First-principles data

When Sc$_2$Al$_2$SiO$_8$ (C2/m) is calculated with DFT-PBEsol, the ΔH$_f$ is -3.08 eV/atom.